CaZrO3 (R-3), (10-17) surface / r2SCAN / surface energy per unit area: 1.1 J/m2